| Formula | Method | Remark | Activation barrier from the adsorbed reactant [eV] |
|---|---|---|---|
| the reaction CH2CH* → CH2C* + H* on N/Ti-terminated TiN(100) | rev-vdW-DF2 | this method missed its lab check | 1.17 |
| surface reaction CHNH<sub>2</sub>_ads → NH<sub>2</sub>_ads + CH_ads over Ru(10-11) | r2SCAN+rVV10//rev-vdW-DF2 | the same calculation in rev-vdW-DF2 missed its lab check | 0.87 |